Q: What does optB86b-vdW give for MgZrCoIn (space group F4̄3m, cubic) (cell parameters taken from MgZrIrIn) (remark: doubtful)?
A: The elastic constant C11 is 113.0 GPa, the elastic constant C12 is 71.22 GPa and the largest spin moment on one atom is 0.000 μB.

Q: What does SevenNet-0 (machine-learned potential) give for W₃GaC₂ (space group P6₃/mmc, hexagonal) (remark: doubtful: it relaxed to a cell whose proportions differ from the given one's by over 8%)?
A: The elastic constant C11 is 235.8 GPa, the elastic constant C12 is 242.3 GPa, the elastic constant C13 is 214.9 GPa, the elastic constant C33 is 309.9 GPa and the elastic constant C44 is 67.67 GPa.

Q: What does MACE-MPA-0 (machine-learned potential) give for Cr₄Fe₂PtNi₃ (space group P4mm, tetragonal)?
A: The elastic constant C11 is 156.6 GPa, the elastic constant C12 is 204.2 GPa, the elastic constant C13 is 138.0 GPa, the elastic constant C33 is 212.0 GPa and the elastic constant C44 is 126.3 GPa.

Task: estimate the SevenNet-l3i5 (machine-learned potential) result for RbYIn2Cl6 (space group R3).
Answer: elastic constant C11 9.97 GPa, elastic constant C12 9.84 GPa, elastic constant C13 1.51 GPa, elastic constant C33 3.14 GPa and elastic constant C44 3.39 GPa

Task: estimate the PET-OMat-S (machine-learned potential) result for RhCuAl6 (space group P-6m2).
Answer: elastic constant C11 130.3 GPa, elastic constant C12 134.2 GPa, elastic constant C13 55.34 GPa, elastic constant C33 189.5 GPa and elastic constant C44 23.07 GPa

Q: What does SevenNet-l3i5 (machine-learned potential) give for CoAu₄Mg₃ (space group I4/mmm, tetragonal)?
A: The elastic constant C11 is 128.3 GPa, the elastic constant C12 is 53.48 GPa, the elastic constant C13 is 86.90 GPa, the elastic constant C33 is 90.73 GPa and the elastic constant C44 is 37.33 GPa.

Q: What does PBEsol give for caesium tribromide (space group R3̄m, rhombohedral)?
A: The elastic constant C11 is 8.06 GPa, the elastic constant C12 is 7.42 GPa, the elastic constant C13 is 5.72 GPa, the elastic constant C33 is 9.54 GPa and the elastic constant C44 is -0.21 GPa.

Task: estimate the PBEsol result for CaCu₂Te₂ (space group P3̄m1, trigonal) (remark: doubtful: the cell is unstable against strain in DFT).
Answer: elastic constant C11 88.97 GPa, elastic constant C12 49.99 GPa, elastic constant C13 39.96 GPa, elastic constant C33 90.08 GPa and elastic constant C44 -65.10 GPa

Q: What does PET-OMAD-S (machine-learned potential) give for Ti₈W (space group I4/mmm, tetragonal) (cell parameters taken from V₈W)?
A: The elastic constant C11 is -637.8 GPa, the elastic constant C12 is 1091 GPa, the elastic constant C13 is 214.1 GPa, the elastic constant C33 is 244.2 GPa and the elastic constant C44 is 23.58 GPa.

Q: What does SevenNet-l3i5 (machine-learned potential) give for KInBr3 (space group R-3) (on the lattice of KInCl3)?
A: The elastic constant C11 is 26.22 GPa, the elastic constant C12 is 44.69 GPa, the elastic constant C13 is 21.88 GPa, the elastic constant C33 is 21.31 GPa and the elastic constant C44 is -42.88 GPa.

Task: estimate the EAM (force field) result for Mg₂ZrAg (space group I4/mmm, tetragonal).
Answer: elastic constant C11 158.4 GPa, elastic constant C12 24.11 GPa, elastic constant C13 87.16 GPa, elastic constant C33 99.16 GPa and elastic constant C44 52.66 GPa

Task: estimate the PET-OMat-S (machine-learned potential) result for PdNiIn₂ (space group P3m1, trigonal).
Answer: elastic constant C11 50.10 GPa, elastic constant C12 45.03 GPa, elastic constant C13 58.03 GPa, elastic constant C33 110.1 GPa and elastic constant C44 -19.44 GPa

Q: What does PET-MAD-S 1.6 (machine-learned potential) give for Pb3HgTe4 (space group R-3m) (remark: doubtful: the cell is unstable against strain in DFT)?
A: The elastic constant C11 is 47.69 GPa, the elastic constant C12 is 40.49 GPa, the elastic constant C13 is 32.10 GPa, the elastic constant C33 is 57.63 GPa and the elastic constant C44 is 4.33 GPa.

Task: estimate the MACE-MPA-0 (machine-learned potential) result for NbPdAg (space group I4mm, tetragonal) (cell parameters taken from ZrPdAg).
Answer: elastic constant C11 77.62 GPa, elastic constant C12 111.5 GPa, elastic constant C13 71.30 GPa, elastic constant C33 176.3 GPa and elastic constant C44 61.05 GPa

Task: estimate the MACE-MPA-0 (machine-learned potential) result for Ca₄HgSe₅ (space group R3̄m, rhombohedral).
Answer: elastic constant C11 62.23 GPa, elastic constant C12 51.21 GPa, elastic constant C13 30.52 GPa, elastic constant C33 79.79 GPa and elastic constant C44 -28.10 GPa

Q: What does SevenNet-0 (machine-learned potential) give for WZnSi2 (space group I-4m2) (remark: doubtful: the cell is unstable against strain in DFT)?
A: The elastic constant C11 is 199.9 GPa, the elastic constant C12 is 248.4 GPa, the elastic constant C13 is 164.3 GPa, the elastic constant C33 is 218.5 GPa and the elastic constant C44 is 35.81 GPa.